First-principles data

- CoLa3S7Si in P6_3: r²SCAN average La Bader charge 1.93 e, average Co Bader charge 0.64 e, average Si Bader charge 2.72 e, average S Bader charge -1.31 e
- B6Ba2H4O13 in P2_1: r²SCAN average QTAIM atomic volume of Ba 24.1 Å³, average QTAIM atomic volume of H 2.0 Å³, average QTAIM atomic volume of B 1.3 Å³, average QTAIM atomic volume of O 14.2 Å³